Simulation summary

| Formula | System | Method | Remark | Result |
|---|---|---|---|---|
| bare Mo(110) | S atom (bonded to 2 C, and to Mo of the surface) of intact adsorbed thiophene, coverage 0.89 per nm² | PBEsol ΔSCF on r2SCAN+rVV10 geometries | not checked against measurements; at best metastable, as a reacted form is lower | core-level S 2p3/2 binding-energy shift (relative to S bonded to 2 C in gaseous thiophene, after adding the adsorbate-free surface's work function) -1.90 eV |
| clean Co(0001) | S atom (bonded to H and C, and to 2 Co of the surface) of intact adsorbed EtSH, coverage = 1.19/nm2 | PBEsol ΔSCF on r2SCAN+rVV10 geometries | not checked against measurements; at best metastable, as a reacted form is lower | core-level S 2p3/2 binding-energy shift (relative to S bonded to H and C in gaseous EtSH, after adding the adsorbate-free surface's work function) -0.30 eV |
| bare (010) surface of NiSi (space group Pnma, b < a and b < c) | S atom (in OS; bonded to O, and to Si and Ni of the surface) of reacted SOCl2 (split into OS (on Ni and Si) and 2 × Cl (on Si)), coverage = 0.89/nm2 | PBEsol ΔSCF on r2SCAN+rVV10 geometries | not checked against measurements; the thin slab distorts; the surface is metastable, as it has a lower form; other products may be lower | S 2p3/2 XPS chemical shift with respect to S bound to O and 2 Cl in gas-phase SOCl₂, aligned to the vacuum level by adding the adsorbate-free surface's work function -6.58 eV |
| amorphous Al2O3 with 7.2 OH per nm² | S atom (in a molecule with no bond to the surface; bonded to H and C) of intact adsorbed PhSH, coverage 0.90 per nm² | PBEsol ΔSCF on r2SCAN+rVV10 geometries | not checked against measurements; one small patch, and a learned potential made the glass; the surface is metastable, as it has a lower form | core-level S 2p3/2 binding-energy shift (relative to S bonded to H and C in gaseous PhSH) 0.02 eV |
| Ru(0001) with one hcp-bound O atom per four top-layer Ru atoms (2×2 periodicity) | S atom (bonded to H and C, and to Ru of the surface; donating an H bond to O) of intact adsorbed BuSH, coverage = 0.99/nm2 | r2SCAN ΔSCF on r2SCAN+rVV10 geometries | not checked against measurements | core-level S 2p3/2 binding-energy shift (relative to S bonded to H and C in gaseous BuSH, after adding the adsorbate-free surface's work function) -0.51 eV; initial-state part of the S 2p3/2 shift (relative to S bonded to H and C in gaseous BuSH, after adding the adsorbate-free surface's work function) 2.33 eV; final-state (screening) part of the S 2p3/2 shift (relative to S bonded to H and C in gaseous BuSH, after adding the adsorbate-free surface's work function) -2.84 eV |
| bare RuAl(110) | S atom (in CH3S; bonded to C, and to 2 Ru of the surface) of reacted MeSH (split into CH3S (on Ru) and H (on Ru)), coverage 1.00 per nm² | RPBE ΔSCF on r2SCAN+rVV10 geometries | not checked against measurements; other products may be lower | core-level S 2p3/2 binding-energy shift (relative to S bonded to H and C in gaseous MeSH, after adding the adsorbate-free surface's work function) -2.50 eV |
| amorphous SiO₂ surface with OH at an areal density of 4.1 nm⁻² | S atom (in C2H5S; bonded to C, and to Si of the surface) of the adsorbed product of the step OH* + EtSH → SEt* + H2O, coverage = 0.69/nm2 | r2SCAN ΔSCF on r2SCAN+rVV10 geometries | not checked against measurements; one small patch, and a learned potential made the glass; the surface is metastable, as it has a lower form; the product may have lower forms | S 2p3/2 CLS (ref. S bonded to H and C in EtSH gas) -0.81 eV; initial-state part of the S 2p3/2 shift (relative to S bonded to H and C in gaseous EtSH) 0.44 eV; final-state (screening) part of the S 2p3/2 shift (relative to S bonded to H and C in gaseous EtSH) -1.25 eV |
| bare Si(100), with buckled dimers (p(2×2)) | S atom (in F3S; bonded to 3 F, and to Si of the surface) of reacted SF6 (split into F3S (on Si) and 3 × F (on Si)), coverage 0.85 per nm² | PBEsol ΔSCF on r2SCAN+rVV10 geometries | not checked against measurements; other products may be lower; less sure, as electrons probably drifted into a level that the hole pulls down | S 2p3/2 CLS relative to S coordinated to 6 F in an isolated SF₆ molecule -8.34 eV |